Calculated properties

| formula | space group | system | functional | result |
|---|---|---|---|---|
| trigonal ZnAgCaAs2(0001) slab | P3m1 | sites: 1 | RPA, on RPBE's structures | hydrogen adsorption energy in the random phase approximation -0.41 eV |
| hexagonal Mg34LaB70 | P6/m | - | r2SCAN meta-GGA | volume per atom 9.7 Å³/atom |